First-principles data

| Compound | Space group | Case | Functional | Remark | Magnetization M [Bohr magnetons per atom] | experiment |
|---|---|---|---|---|---|---|
| cubic lanthanum chromium nickel oxide (La2CrNiO6) | Fm-3m | - | GGA-PBEsol | - | 0.4 | - |
| tetragonal strontium ruthenium niobium oxide (Sr2RuNbO6) | P4/mmm | (001) biaxial strain, ε = -4.5% | SCAN | doubtful | 0.1 | - |
| orthorhombic ordered Mn2In0.5Al0.5B2 | Cmmm | ferromagnetic | WC | - | 0.1 | - |
| D03-ordered AlFe3 | - | at 10 gigapascals | WC | - | 1.3 | AlFe3 (Fm-3m) at ambient pressure: saturation moment per atom 1.3 μB |
| Ba2RuNbO6 | Fm-3m | - | GGA-PBEsol | - | 0.1 | - |
| orthorhombic rubidium sodium chromium oxide (RbNa2CrO3) | Pnma | - | r²SCAN | - | 0.4 | - |
| Ni4MnGe3 | I4/mmm | on the lattice of Ni4MnCu3 | WC | - | 0.4 | - |
| NiMn2NbO8 | C2/c | - | PBE+U | - | 0.6 | - |
| cubic vanadium aluminum telluride (V4AlTe8) | F-43m | - | GGA-PBE | - | 0.4 | - |
| NaFeF3 | Cmcm | spins alternating (010) planes | PBE0 | - | 0.0 | - |
| tetragonal TiVFe2 intermetallic | P4/mmm | - | r²SCAN | doubtful | 0.2 | - |
| cubic yttrium chromium oxide (YCrO3) | Pm-3m | with the lattice vectors of YTiO3 | r²SCAN | - | 0.6 | - |
| tetragonal Fe5Pt3Ni2 intermetallic | P4/mmm | (100) biaxial strain, ε = -4.5% | GGA-PBEsol | - | 1.6 | - |
| hexagonal Hf2Ti2Mn5Ni3 intermetallic | P6_3/mmc | - | GGA-PBE | - | 0.2 | - |
| tetragonal vanadium oxide (VO2) | P4_2/mnm | with the lattice vectors of NbO2 | LDA | - | 0.3 | - |
| rhombohedral calcium yttrium chromium oxide (CaY2CrO6) | R-3 | - | AM05 | - | 0.2 | - |
| monoclinic gadolinium palladium silicide (GdPdSi3) | P2/m | - | PBE+U | - | 0.0 | - |
| monoclinic barium vanadium molybdenum oxide (Ba4VMo2O12) | C2/m | - | PBE+U | - | 0.1 | - |
| cubic zinc manganese selenide (ZnMn2Se4) | Fd-3m | - | GGA-PBE | - | 1.1 | - |
| hexagonal Co2PdNi intermetallic | P-6m2 | - | GGA-PBEsol | - | 1.2 | - |
| PtCo5Si3 | Amm2 | on the lattice of PtPd5Si3 | GGA-PBEsol | - | 0.6 | - |
| HfVN2 | P4/mmm | -1.2% uniaxial strain along [100] | r²SCAN | not the ground state | 0.5 | - |
| cubic cobalt titanium fluoride (CoTiF6) | Fm-3m | (001) biaxial strain, ε = -1.5% | HSE | not the ground state | 0.4 | - |
| monoclinic FePtPdNi intermetallic | P2/m | - | LDA | - | 1.1 | - |
| monoclinic sodium iron niobium oxide (Na2Fe2Nb4O13) | C2/m | - | r²SCAN | - | 0.0 | - |
| trigonal cesium silver chromium chloride (Cs2AgCrCl6) | P-3m1 | - | HSE | - | 0.3 | - |
| YFeGa | Pnma | - | GGA-PBE | - | 0.0 | - |
| monoclinic titanium vanadium silver oxide (Ti4V2Ag3O13) | C2/m | - | r²SCAN | - | 0.1 | - |
| CrPtTe4 | P2/m | at 8 GPa | r²SCAN | - | 0.5 | - |
| tetragonal TiCo2Al2 intermetallic | I4/mmm | - | LDA | - | 0.5 | - |
| cubic barium hafnium ruthenium oxide (Ba2HfRuO6) | Fm-3m | uniaxially strained by +1.5% along [001], zero transverse strain | r²SCAN | - | 0.2 | - |
| rhombohedral CoAl3 intermetallic | R-3m | - | GGA-PBE | - | 0.1 | - |